At the PW91 level, bismuth at the tin position in Cu3Sn [P6_3/mmc, #194] (1-in-6 replacement) (remark: doubtful: it includes the strain energy of another functional's geometry) shows a ΔE_sub of 0.73 eV. At the vdW-DF-C09 level, the (100) facet of LiFeAs [P4/nmm, #129] (3.8 Å thick film) (remark: doubtful: it includes the strain energy of another functional's geometry) shows a γ_surf of 1.42 J m-2. At the PBE level, a slab model of the (110) surface of AgCuNiSn (film thickness ~9 Å) shows a near-Fermi-level density of states (DOS, window half-width ≈ 0.2 eV) of 0.462 states/eV per atom. At the revTPSS level, ordered Ga0.8Al0.2Sb [Imm2, #44] shows a calculated lowest direct bandgap of 0.419 eV. Experiment gives Ga0.8Al0.2Sb (alloy, F-43m) a band gap of 0.94 eV (300 K, cast ingot, p-type 8.6e17 to 2.8e18 cm-3, optical). At the PET-OMAD-S (machine-learned potential) level, Sn3SiGe2C6 [Cm, #8] shows a formation energy per atom of 0.56 eV/atom. According to PBEsol, the (11-20) surface of RhCo [R-3m] (7.8 Å film) has an E_vac − E_F of 4.49 eV. At the CHGNet 0.3.0 (machine-learned potential) level, the (010) facet of BaGa2As2 [P2_1/c, #14] (9.9 Å thick film) shows a γ_surf of 0.31 J m-2. At the rVV10 level, bromine at the selenium position in PtSeTe [P3m1, #156] (1-in-9 replacement) (remark: doubtful: it includes the strain energy of another functional's geometry) shows a ΔE_sub of -0.10 eV. According to PBEsol, CuAl7 [P2/m, #10] has a near-Fermi-level density of states (DOS, window half-width ≈ 0.4 eV) of 0.387 states/eV per atom. According to LDA, a neutral carbon vacancy in Al2CO [P-6m2, #187] (32-atom supercell) (remark: doubtful) has a total spin magnetic moment of the cell of 0.449 Bohr magnetons and a max. atomic spin moment m_s of 0.045 Bohr magnetons. According to PBE, ScGaAlInO6 [R3, #146] has a mixing energy relative to ScGaAl2O6 and ScGaIn2O6 in the R3 structure of -6.819 meV per atom. According to r2SCAN+rVV10, the (100) facet of ZrO2 [P4_2/nmc, #137] (10.9 Å thick film) (remark: doubtful: the cells may differ in a second way, such as a distortion that only some of them made, so their differences needn't come from the stated change) has an ionization potential (IP) of 6.25 eV. According to PBEsol, the (110) facet of rock salt HfC (13.0 Å thick film) has an E_vac − E_F of 3.66 eV. Measurements on HfC (Fm-3m) find a work function of 3.4 eV. According to PBE, neutral interstitial boron in Ru2B3 [P6_3/mmc, #194] (40-atom supercell) has a near-Fermi-level density of states (DOS, window half-width ≈ 0.4 eV) of 0.305 states/eV per atom. At the PET-OMat-S (machine-learned potential) level, the (010) surface of WMn2B4 [Immm] (7.7 Å film) shows a γ_surf of 2.96 J m-2. According to PBE+D3(BJ), the (11-20) facet of ordered CdS0.5Te0.5 [P3m1, #156] (4.3 Å thick film) has an E_vac − E_CBM of 3.16 eV. At the PET-OMat-S+D3(BJ) (machine-learned potential) level, a freestanding sheet of ordered In0.5Ga0.5Se [P3m1, #156] (2-layer) shows a cleavage energy of 0.32 J m-2. According to PBEsol, Ta8N5 [P4/mmm, #123] has a near-Fermi-level density of states (DOS, window half-width ≈ 0.4 eV) of 0.525 states/eV per atom. At the PBE level, the (001) facet of MnP-type ZrTe [Pnma, #62] (10.5 Å thick film) shows an E_vac − E_F of 3.78 eV. According to LDA, CaAgP [P-62m, #189] has a formation energy per atom of -0.86 eV/atom. According to PBE, KNa2AuO [P4/mmm, #123] has a bulk modulus K of 29 GPa. According to PBEsol+D3(BJ), the (100) facet of Au3CuSn4 [C2/m, #12] (10.8 Å thick film) has a near-Fermi-level density of states (DOS, window half-width ≈ 0.2 eV) of 0.474 states/eV per atom. According to PBEsol, a neutral tantalum vacancy (site 1 of 3) in ZrTa2C3 [P2/m, #10] (24-atom supercell) has a near-Fermi-level density of states (DOS, window half-width ≈ 0.4 eV) of 0.238 states/eV per atom. According to r2SCAN, aluminum at the tin position in ordered Sn0.25Si0.75 [R-3m, #166] (1-in-8 replacement) has a lattice constant a of 4.017 Å, a c lattice constant of 39.91 Å, a mean distance between the dopant and its 4 nearest neighbours of 2.435 Å and a relative change in mean atomic volume of -1.290 %.